Calculated properties

Cr2AlGaS6 (Cm)
functional: optPBE-vdW
largest spin moment on one atom: 2.895 μB
energy of mixing from CrAlS3 and CrGaS3 in the Cmc21 structure: 0.122 meV/atom